1. BSb (F-43m), (110) surface, 3.7 Å film: PBEsol IP 4.9 eV
2. diamond-cubic Ge (Fd-3m), (110) surface, 6.0 Å film, hydrogen-capped: RPBE surface energy referenced to the bulk and molecular H2 0.350 J/m^2
3. chloromagnesite (anhydrous magnesium chloride), neutral V_Mg, biaxially strained by +2% in the (0001) plane, cell of 36 atoms: LDA cell spin magnetic moment 2 Bohr magnetons, maximum site-projected spin moment 0.281 Bohr magnetons
4. ZrMo2O8 (P-3m1): r2SCAN+D3(BJ) lattice parameter a 5.909 Å, lattice constant c 5.695 Å, ρ 3.965 g/cc, mean nearest-neighbour (NN) spacing 1.784 Å, average spacing between neighboring layers 5.695 Å [experimental value: ZrMo2O8 (monoclinic, C2/c): density 4.771 g/cm³ (powder, X-ray density, X-ray diffraction)]